Calculated properties

Within r2SCAN, a sulvanite Cu3VS4(100) slab (terminated by a half layer of Cu over 2 S, from the bulk band edges) is found to have a valence band maximum below the vacuum level of 4.53 eV.

Within HSE06, a tetragonal CsHF2(100) slab (terminated by F over CsH, from the bulk band edges) is found to have a valence band maximum below the vacuum level of 8.95 eV.

a Ca3As4(101) slab in Fdd2, no. 43 (terminated by As over As and 2 Ca, from the bulk band edges) was studied in r2SCAN+rVV10, where its valence band maximum below the vacuum level equals 4.04 eV.

Within HSE06, a K2NaInSb2(130) slab in Cmce, no. 64 (terminated by K over Sb, K, NaIn, Sb, K and Sb, from the bulk band edges) is found to have a valence band maximum below the vacuum level of 3.01 eV.